We ran LDA on a (100)-oriented surface of FePdP in P4/nmm (film thickness 9.0 Å) (remark: doubtful) and found that its electron work function is 5.12 eV. When a (100)-oriented surface of Sc4Zr5 in I4/mmm (film thickness 9.5 Å) is calculated with WC, the electron work function is 3.23 eV. When a (001)-oriented surface of SrLaCo in Cmcm (film thickness 5.9 Å) is calculated with r²SCAN, the electron work function is 2.43 eV. When a 2D slab of NbSn2S4Se2 in C2/m (3-layer stack) is calculated with HSE06+D3(BJ) (remark: doubtful), the electron work function is 5.65 eV. We ran r²SCAN on a (110)-oriented surface of TiPt2Cu in P4/mmm (film thickness 9.1 Å) and found that its electron work function is 4.78 eV. When the (100) surface of HfNbPd in P4/nmm (6.8 Å film) is calculated with r2SCAN+D3(BJ)-ATM+SOC, the electron work function is 3.52 eV. When a (11-20)-oriented surface of Ag4CuIn3 in P3m1 (film thickness 7.7 Å) is calculated with LDA, the electron work function is 4.21 eV. When the (100) surface of Rb2AgVSe4 in Fddd (7.4 Å film) is calculated with vdW-DF2 (remark: doubtful), the electron work function is 4.36 eV.